DFT results

| crystal | space group | case | method | result |
|---|---|---|---|---|
| Mo4SiO8 | F-43m | - | r2SCAN | shear modulus of elasticity 83 GPa; elastic modulus 215 GPa |
| Ni6SiO8 | Fm-3m | temperature: 300 | Boltzmann equation in r2SCAN+U | mean fractional linewidth ⟨Γ/ω⟩ at T = 300 K from the r2SCAN+U phonon Boltzmann equation 1.50 %; relative contribution of phonon coherences to the lattice thermal conductivity at 300 K (BTE, r2SCAN+U) 2.00 % |